Calculated properties

r²SCAN gives CaCuZnMnSe4 in I-4 a net magnetic moment μ of 0.5 μ_B/atom.